Ga$_{4}$SnS$_{4}$(111) surface [Pa$\bar{3}$] by DFT-r2SCAN (remark: may be polar) -> specific surface energy 0.7 J/m^2
Zr$_{8}$Ta$_{3}$SbO$_{26}$(001) surface [Pnc2] by DFT-r2SCAN (remark: may be polar) -> specific surface energy 1.8 J/m^2
Ba$_{4}$La$_{4}$AlTi$_{7}$O$_{21}$N$_{3}$(103) surface [P1] by DFT-r2SCAN -> specific surface energy 1.2 J/m^2
Ag$_{3}$TaTe$_{4}$(311) surface [P$\bar{4}$3m] by r2SCAN+rVV10 (remark: may be polar) -> specific surface energy 0.6 J/m^2
NF3 [P213], (301) surface by r2SCAN+rVV10 -> specific surface energy 0.1 J/m^2
K$_{2}$Ba$_{6}$Cd$_{7}$Sn$_{9}$Ge$_{30}$(10$\bar{1}$0) surface [R3] by r2SCAN+rVV10 (remark: perhaps lowered by a distortion) -> specific surface energy 0.8 J/m^2
Ta$_{10}$Ga$_{5}$GeC$_{2}$(010) surface [P1] by DFT-r2SCAN -> specific surface energy 1.7 J/m^2
lithium zinc orthogermanate(010) surface [Pmn2$_{1}$] by DFT-PBEsol -> specific surface energy 0.5 J/m^2
CaTa$_{3}$ON$_{5}$(111) surface [Iba2] by DFT-r2SCAN -> specific surface energy 1.3 J/m^2
CsRbZnPb(100) surface [Pnma] by DFT-r2SCAN -> specific surface energy 0.2 J/m^2
SnGeSb$_{2}$Te$_{2}$(0001) surface [P3m1] by r2SCAN+rVV10 -> specific surface energy 0.2 J/m^2
Be2AlF7 [C2], (010) surface by DFT-r2SCAN -> specific surface energy 0.8 J/m^2
Sn$_{7}$GeO$_{16}$(211) surface [Immm] by DFT-r2SCAN -> specific surface energy 1.6 J/m^2
KFePtO$_{4}$(001) surface [P$\bar{1}$] by r2SCAN+U -> specific surface energy 0.5 J/m^2
Cs$_{3}$RbTe$_{3}$S$_{3}$(1$\bar{1}$1) surface [P1] by r2SCAN+rVV10 -> specific surface energy 0.2 J/m^2
Pd$_{7}$Zn$_{8}$(110) surface [Immm] by DFT-r2SCAN -> specific surface energy 1.3 J/m^2
La$_{2}$AlBr$_{3}$(0001) surface [P$\bar{3}$m1] by DFT-r2SCAN -> specific surface energy 0.0 J/m^2
Sb4TeSe5 [P21], (120) surface by r2SCAN+rVV10 (remark: perhaps lowered by a distortion) -> specific surface energy 0.4 J/m^2
Nb3Cu [P4/nmm], (110) surface by DFT-r2SCAN -> specific surface energy 2.2 J/m^2
InSnBi(10$\bar{1}$2) surface [P6$_{3}$/mmc] by r2SCAN+rVV10 -> specific surface energy 0.5 J/m^2
Li$_{2}$InSb(110) surface [Fm$\bar{3}$m] by r2SCAN+rVV10 (remark: perhaps lowered by a distortion) -> specific surface energy 0.5 J/m^2
DyScSe$_{3}$(100) surface [Pnma] by DFT-r2SCAN -> specific surface energy 0.8 J/m^2
Tl2Ni2O7 [Imma], (100) surface, no spin by r2SCAN+U -> specific surface energy 1.3 J/m^2
Mg5Si3 [I4/mcm], (114) surface by DFT-PBEsol -> specific surface energy 0.8 J/m^2